Calculated properties

Compound; Symmetry; System; Functional; Remark; Result
Sr2RhHfO6; C2/m; neutral O vacancy; r2SCAN with the RPA's correction; -; RPA-corrected E_f(V_O) 3.35 eV
ZnMnSiO₄; R-3, No. 148; (10-11) surface plane; r2SCAN+U; -; surface energy γ 1.2 J m⁻²
Li₂Mg₆Cu; P-62m, No. 189; -; DFT (r2SCAN); -; ΔEf 0.0 eV atom⁻¹
LiFeO2; P41212; (201) surface; r2SCAN+U; -; surface energy γ 1.2 J m⁻²
Sc6Cu2Ga; Immm; -; DFT (r2SCAN); the magnetic order is undecided; "maximum magnetic moment on an individual atom 0.06 μB; magnetization 0.02 T; unsigned degree of spin polarisation at EF 7 %"
Fe₄Al₃Ge; P4/mmm, No. 123; -; DFT (r2SCAN); -; "density 6.35 g cm⁻³; energy relative to competing phases 127 meV/atom; cohesive energy Ec 4.24 eV atom⁻¹; total DOS at the Fermi energy 0.63 per eV per atom"
BiRhTe; P2₁3, No. 198; H interstitial (Hᵢ); r2SCAN+rVV10, against HSE06's band edges; -; formation energy of H_i⁺ at the VBM 0.78 eV
K2NiF4-type Ca2GeO4; I4/mmm; -; r2SCAN (on a learned potential's structures, which DFT didn't relax again where its forces were small, with any size correction from that potential's own relaxations); -; diffusion barrier of interstitial hydrogen along the most favourable path 0.494 eV